First-principles data

r2SCAN meta-GGA predicts that the (11-20) face of Sc₃AlN₄ (R-3m, no. 166) (thickness t = 4.6 Å) has a specific surface energy of 3.19 J m⁻².
r2SCAN meta-GGA gives the (10-10) face of AgPd₂AuSn₂ (P-3m1, no. 164) (thickness t = 16.1 Å) (remark: doubtful: it includes the strain energy of another functional's geometry) a specific surface energy of 0.64 J m⁻².
DFT (PBEsol) predicts that the (100) face of LiFeAs (P4/nmm, no. 129) (thickness t = 3.7 Å) (remark: doubtful) has a specific surface energy of 1.50 J m⁻².
RPBE gives the (010) face of In₃P₂As (Imm2, no. 44) (thickness t = 12.8 Å) a specific surface energy of 0.50 J m⁻².
EAM (force field) predicts that the (10-10) face of 4H-Ag (P6₃/mmc, no. 194) (thickness t = 7.6 Å) has a specific surface energy of 0.65 J m⁻². Experiment gives Ag (Fm-3m) a mean surface energy of 1.14 J/m².
BLYP+D3 gives the (100) face of In₂SeS (Pmn2₁, no. 31) (thickness t = 8.2 Å) (remark: doubtful: it includes the strain energy of another functional's geometry) a specific surface energy of 0.68 J m⁻².
PET-OMat-S (machine-learned potential) predicts that the (010) face of PtNiSi₂ (Pmc2₁, no. 26) (thickness t = 17.6 Å) has a specific surface energy of 1.84 J m⁻².
SevenNet-l3i5 (machine-learned potential) gives the (11-20) surface of Si2CGe (R3m) (6.8 Å film) a specific surface energy of 0.76 J m⁻².
PBE+D3(BJ) predicts that the (110) surface of chalcopyrite CuGaSe2 (I-42d) (5.9 Å film) (remark: doubtful: it includes the strain energy of another functional's geometry) has a specific surface energy of 0.57 J m⁻².
DFT-LDA predicts that the (10-10) face of PdNi (R-3m, no. 166) (thickness t = 4.6 Å) has a specific surface energy of 2.25 J m⁻².
DFT (PBE) predicts that the (001) surface of rutile HfO2 (P42/mnm) (8.0 Å film) (remark: doubtful: it includes the strain energy of another functional's geometry) has a specific surface energy of 1.93 J m⁻².
DFT (PBE) predicts that the (11-20) face of GaAlN₂ (P3m1, no. 156) (thickness t = 6.3 Å) has a specific surface energy of 1.88 J m⁻².